Computed values

Crystal, Space group, Theory, Bare Drude plasma energy [eV], Minimum unscreened plasma energy over polarizations [eV], Position of the lowest plasmon resonance [eV], −ε′/ε″ (633 nm), Solar-weighted absorptance of an optically thick sample [%], Visible transmittance T_vis at a film thickness of 10 nm [%]
Sr2Pd4GaAs3, P-4m2, r²SCAN, 4.30, 3.27, 13.18, 0.70, 39, 48
ScTaAl, P4/nmm, r²SCAN, 3.57, 1.62, 16.28, 0.18, 43, 27